Within DFT-PBEsol, Hf₂Mo₂CN (space group #65) (cell parameters taken from Ti₂Mo₂CN) is found to have an average nearest-neighbor distance of 2.058 angstrom and an average of the 3 shortest interatomic distances from the Hf site of 2.069 angstrom.

Within DFT-PBE, Al₂PBi (space group #160) (+1.5% biaxial strain parallel to (112̄0), zero out-of-plane strain) is found to have an average nearest-neighbor distance of 2.511 angstrom, a shortest bond length from P to its first coordination sphere of 2.411 angstrom and a distance from P to its farthest first-shell neighbor of 2.551 angstrom.

Pd₂SiGe (space group #4) (ε = -3% along [010], all other strain components zero) was studied in DFT-PBE, where its average nearest-neighbor distance equals 2.459 angstrom, its shortest bond length from Pd to its first coordination sphere equals 2.397 angstrom and its distance from Pd to its farthest first-shell neighbor equals 3.142 angstrom.

WMo₄As₃P₂ (space group #8) (+2% biaxial strain parallel to (010), zero out-of-plane strain) was studied in DFT-PBE, where its average nearest-neighbor distance equals 2.518 angstrom, its shortest bond length from Mo to its first coordination sphere equals 2.492 angstrom and its distance from Mo to its farthest first-shell neighbor equals 2.641 angstrom.

Within DFT-PBE, CsRbFCl (space group #99) (ε = +1.5% along [110], all other strain components zero) is found to have an average nearest-neighbor distance of 2.946 angstrom, a shortest bond length from Rb to its first coordination sphere of 2.698 angstrom and a distance from Rb to its farthest first-shell neighbor of 2.698 angstrom.

Hf3Zr2Se10 (space group P-3m1) (+1% biaxial strain in the (0001) plane, other dimensions held) was studied in PBE+D3(BJ), where its average nearest-neighbor distance equals 2.684 angstrom, its shortest bond length from Se to its first coordination sphere equals 2.680 angstrom and its distance from Se to its farthest first-shell neighbor equals 2.690 angstrom.

Within DFT-PBEsol, SiSn (space group #8) ([100]–[010] shear strain: +4.5%) is found to have an average nearest-neighbor distance of 2.499 angstrom, a shortest bond length from Sn to its first coordination sphere of 2.533 angstrom and a distance from Sn to its farthest first-shell neighbor of 2.811 angstrom.

Within DFT-PBE, BaS (space group #225) (cell parameters taken from PbS) is found to have an average nearest-neighbor distance of 3.003 angstrom and an average of the 6 shortest interatomic distances from the Ba site of 3.003 angstrom.